Calculations on Au substituting for Bi (AuBi) in rhombohedral Bi2Se3 with r2SCAN+rVV10 with HSE06 band edges (remark: this method missed its lab check on levels) yield a zero phonon line (electron capture at charge +2) of 0.42 eV, a relaxation energy (electron capture at charge +2) of 0.22 eV, a mean phonon energy (electron capture at charge +2) of 16 meV, a lower bound on the Huang Rhys factor (electron capture at charge +2) of 13.9 and a classical barrier to nonradiative capture (electron capture at charge +2) of 0.04 eV.
Calculations on gaseous CF3SH (name: trifluoromethanethiol) with G0W0@ωB97X-D3(BJ)//ωB97X-D3(BJ) yield a binding energy of occupied level 7 (counted from the highest, with levels of like energy grouped) of 17.3 eV and a binding energy of occupied level 8 (counted from the highest, with levels of like energy grouped) of 19.4 eV.
Calculations on an O atom (bonded to 2 In and 2 Zn; 3.85 Å from the defect) at an O vacancy (charge 0; the missing O was bonded to 3 In; nearest metals In at 1.9 Å, In at 2.0 Å, In at 2.6 Å, Ga at 2.7 Å and Ga at 3.2 Å) in In-Ga-Zn oxide (amorphous, 2:1:3 metal atomic ratio) with HSE06 on r2SCAN geometries (remark: such values missed their lab check; a learned potential made the glass) yield a quadrupole coupling C_Q of ¹⁷O of 1.76 MHz.
With one-shot HSE06 on r2SCAN+rVV10 orbitals and geometries, we obtain for a free-standing (101) film of 5 cation layers cut from tetragonal (P42/nmc) HfO2 (indexed on a 3.6 × 3.6 × 5.2 Å cell, with 4 × (O replaced by 2 F) on each face per 45 Å² cell) (remark: not checked against measurements; it may have no barrier to the lower form; only metastable; the k-mesh can miss a band edge) an ionisation energy (mean of both faces) of 9.12 eV and an electron affinity (mean of both faces) of 3.04 eV.
Calculations on lithium and tantalum co-doped GaN, hexagonal BN-like polymorph with planarity enforced, 12.5% and 12.5% of cation sites respectively (stress-free, one quasi-random Ga36Li6Ta6N48 cell) with r2SCAN+rVV10 yield an effective coordination number of Ga of 3.7, a mean bond length of Ga of 1.953 Å, an effective coordination number of Ta of 4.2, a mean bond length of Ta of 1.976 Å, an effective coordination number of Li of 3.8 and a mean bond length of Li of 2.060 Å.
With HSE, we obtain for Au substituting for Zn (AuZn) in ZnO (net spin 1 μB at charge +2 and 0 μB at charge +1) (remark: such values missed their lab check) a relaxation energy (charge +2, from the geometry of charge +1) of 0.58 eV, a Huang Rhys factor (charge +2, from the geometry of charge +1) of 18, an effective phonon energy (charge +2, along the +2/+1 configuration coordinate) of 25 meV, a relaxation energy (charge +1, from the geometry of charge +2) of 0.67 eV, a Huang Rhys factor (charge +1, from the geometry of charge +2) of 20 and an effective phonon energy (charge +1, along the +2/+1 configuration coordinate) of 28 meV.
Calculations on S on a lattice site neighboring N at an interstitial site (S_Si–N_i) in Si (charge 0, spin 1/2, about Cs symmetry) with DD-PBE0 on HSE06 geometries (remark: the cell is far too small for this state) yield a net spin on all the N atoms of 0.00 electrons, a net spin on all the S atoms of 0.04 electrons and a net spin on all the Si atoms of 0.96 electrons.
Calculations on Mo substituting for Al (MoAl) in AlN (charge +2, spin 1/2, about Cs symmetry, nucleus: Mo with 4 N at 1.88 to 1.95 Å, part of the defect and with the most spin) with DD-PBE0 on HSE06 geometries (remark: transition-metal guests' couplings missed their lab check; the orbital term is left out, and may be large) yield an isotropic ⁹⁵Mo hyperfine coupling a of 74.6 MHz and an axial ⁹⁵Mo hyperfine coupling b (A∥ = a + 2b) of 30.9 MHz.
With HSE, we obtain for Fe substituting for Ga neighboring Zn substituting for Ga (FeGa–ZnGa) in GaN (charge -1, spin 5/2, about Cs symmetry, nucleus: Ga with 4 N at 1.94 to 1.95 Å, 3.19 Å from the atom with the most spin, mean of 2 alike, the higher in isotropic coupling's size of 2 such) (remark: the isotropic part lacks core polarization) an isotropic ⁶⁹Ga hyperfine coupling a of 6.46 MHz and an axial ⁶⁹Ga hyperfine coupling b (A∥ = a + 2b) of 0.90 MHz.
With r²SCAN, we obtain for an In atom (with a share of the trapped electrons; neighbours O at 2.09, 2.16 and 2.17 Å; nearest metal In at 2.82 Å; 1.73 Å from the defect) at an O vacancy holding one H (charge -1; as H on metal; the missing O was bonded to 2 In and 2 Zn; nearest metals In at 1.7 Å, In at 2.1 Å, Zn at 2.3 Å, Zn at 2.3 Å and In at 3.2 Å) in In-Ga-Zn oxide (amorphous, 4:2:3 metal atomic ratio) (remark: such values missed their lab check, which had only other elements; a learned potential made the glass; metals trap two of the electrons, and in HSE06 such forms are almost never as stable as charge +1) a quadrupole coupling C_Q of ¹¹⁵In of -216 MHz and a field-gradient asymmetry η of 0.35.
With HSE, we obtain for an O atom (bonded to 2 Si at 1.63 to 1.66 Å with an angle of 118°; 5.2 Å from the defect's centre; 1.2 Å into the amorphous SiO2 from the interface) at an O vacancy (charge 0; 2.5 Å into the monoclinic HfO2 from the interface) in a stack of amorphous SiO2 with a monoclinic HfO2(001) overlayer (remark: one small model of the interface) an intrinsic-atomic-orbital (IAO) charge of O (ground state) of -0.93 e.
With GGA-PBEsol, we obtain for the band of the antisymmetric Al-O stretch of O bonded to three Al and Mo (2 modes per cell) at the reacting site after the step MoCl5 → MoCl4* + Cl* on bare (0001) surface of α-Al2O3 (1.4 nm² cell) (remark: such values missed their lab check in r2SCAN+rVV10; the product may have lower forms; less sure, as it couples to atoms that were held) a harmonic wavenumber (intensity-weighted mean) of 703 cm-1.